compound & space group & theory & result \\
\hline
Ir2 Rh1 Sn1 Y3 Zn2 & Amm2 & r²SCAN & σ$_{abs}$/V for a small spherical nanoparticle in water at λ = 400–700 nm 15 μm²/μm³; σ$_{abs}$/V for a small spherical nanoparticle in water at λ = 700–1350 nm 5.1 μm²/μm³ \\
Fe1 O6 Sb1 Zr1 & P312 & r2SCAN+U & band-gap shift per unit pressure -0.3 meV/GPa; calculated change in band gap per unit volumetric strain 0.05 eV; calculated volume deformation potential of the minimum direct band gap 0.08 eV; log-log slope of magnetic moment versus volume 0.04; inverse volume compressibility 204 GPa \\
Fr1 Nb3 O10 Ra2 & P4/mmm & r2SCAN+SOC & r²SCAN energy gap with spin-orbit interaction 1.85 eV \\
Ag1 Cu2 Sc3 & P4/mmm & r²SCAN & interband imaginary permittivity ε″ at 0.5 eV 81; interband imaginary permittivity ε″ at 0.75 eV 31; interband imaginary permittivity ε″ at 1 eV 12; interband imaginary permittivity ε″ at 1.25 eV 8.1; interband imaginary permittivity ε″ at 1.5 eV 7.6; interband imaginary permittivity ε″ at 2 eV 6.8 \\